HSE06 hybrid DFT gives the (010) surface of InGa3AsSb3 (Cm) (11.0 Å film) a work function Φ of 4.36 eV.
HSE06 hybrid DFT gives the (110) surface of TiTa4W5 (P4/mmm) (9.0 Å thick layer) a work function Φ of 4.96 eV.
optB86b-vdW predicts that a (001) film of ZrAgAl (about 11 Å thick (on the ordered crystal's own axes), with Hg for the outermost Ag) has a work function Φ of 4.46 eV.
HSE06 hybrid DFT gives the (110) surface of Ca2AgIn (Fm-3m) (7.9 Å thick layer) a work function Φ of 3.31 eV.
DFT (PBEsol) predicts that the (001) surface of La4YSe5 (I4/m) (11.9 Å thick layer) has a work function Φ of 2.53 eV.
r2SCAN+rVV10 predicts that the (101) surface of LaNi4Si2 (I4/mcm) (5.1 Å thick layer) has a work function Φ of 3.47 eV.
rVV10 predicts that a sheet of TaSnSe4 (C2/m) (2 layers) (remark: doubtful) has a work function Φ of 5.52 eV.
r2SCAN meta-GGA gives the (001) surface of BaIrP (Cmce) (11.5 Å thick layer) a work function Φ of 3.85 eV.
DFT (PBEsol) gives a (10-10)-oriented film of SrAl (~12 Å thick, outermost Al replaced by Zn) a work function Φ of 2.73 eV.
HSE06 hybrid DFT predicts that the (10-10) surface of Hf2V3Fe (P63/mmc) (4.4 Å thick layer) has a work function Φ of 3.57 eV.
HSE12+SOC gives the (010) surface of ordered In0.6Al0.4P (C2/m) (5.6 Å thick layer) (remark: doubtful: this k-mesh is coarse for a metal) a work function Φ of 4.73 eV.
r2SCAN meta-GGA predicts that the (110) surface of CaIrB (C2/m) (10.9 Å thick layer) has a work function Φ of 3.66 eV.
r2SCAN meta-GGA predicts that the (110) surface of V5W4Cr (P4/mmm) (4.3 Å film) has a work function Φ of 4.73 eV.
r2SCAN meta-GGA gives the (010) surface of Ti2WCo3Ge3 (Amm2) (5.2 Å film) (remark: doubtful) a work function Φ of 3.88 eV.
r2SCAN meta-GGA predicts that the (100) surface of Ta2Si (Pnma) (13.4 Å thick layer) has a work function Φ of 3.75 eV.
EV93 gives the (100) surface of Mg4Pt2Ga3 (C2/m) (13.6 Å thick layer) a work function Φ of 2.80 eV.
HISS gives the (110) surface of MnIr4 (I4/m) (4.2 Å thick layer) (remark: not the ground state; doubtful) a work function Φ of 5.00 eV.
DFT (PBEsol) predicts that the (110) surface of Ca2Pd3 (Cmce) (7.0 Å thick layer) has a work function Φ of 3.68 eV.
DFT (PBEsol) predicts that the (110) surface of ZrRh5Al4 (P4/mmm) (8.4 Å thick layer) has a work function Φ of 4.55 eV.
PBEsol+SOC gives the (001) surface of Co4Ni (Immm) (6.1 Å thick layer) a work function Φ of 4.55 eV.
DFT (PBEsol) gives the (100) surface of SrZn2AlSi (I4mm) (10.6 Å thick layer) a work function Φ of 3.60 eV.
optB88-vdW predicts that the (11-20) surface of HgAs2 (P-3m1) (11.1 Å thick layer) (remark: doubtful) has a work function Φ of 4.30 eV.
DFT (PBEsol) predicts that the (010) surface of Au2Al (Cmc21) (13.3 Å thick layer) has a work function Φ of 4.75 eV.
mTASK gives the (001) surface of PuSb (Fm-3m) (15.3 Å film) a work function Φ of 3.60 eV.
DFT (PBEsol) gives the (001) surface of YIr4Ge6 (I-42m) (8.9 Å thick layer) a work function Φ of 4.81 eV.
DFT (PBEsol) gives the (100) surface of Nb3Ru4Cu (I4/mmm) (4.4 Å thick layer) a work function Φ of 4.57 eV.
DFT-LDA predicts that the (10-10) surface of Pd4Cu3Ga2 (P-3m1) (14.5 Å film) has a work function Φ of 4.77 eV.
DFT (PBEsol) gives the (100) surface of Fe2Pd8Sb (C2/m) (6.7 Å film) a work function Φ of 4.56 eV.
HSE06 hybrid DFT gives the (001) surface of Cu2Al (I41/amd) (22.2 Å film) a work function Φ of 4.35 eV.
HSE06 hybrid DFT gives the (110) surface of RuPtNi2Al4 (P4mm) (10.6 Å thick layer) a work function Φ of 4.84 eV.
r2SCAN meta-GGA predicts that the (100) surface of MgMnP (P4/nmm) (9.3 Å thick layer) has a work function Φ of 4.24 eV.
r2SCAN+SOC predicts that the (110) surface of TaOsSb (F-43m) (13.1 Å thick layer) (remark: doubtful) has a work function Φ of 4.26 eV.